Within GGA-PBEsol, a neutral vacancy on the Mn sublattice (VMn) in Mn2Na3O6Sb (No. 12) (relative to the pure elements, supercell of 48 atoms) is found to have a formation energy of 0.43 eV.
Within r²SCAN+rVV10, a neutral Cu-on-Al antisite (CuAl) (site 2 of 3) in Al4Cu2IrNi (No. 35) (relative to the pure elements, supercell of 32 atoms) is found to have a formation energy of 0.31 eV.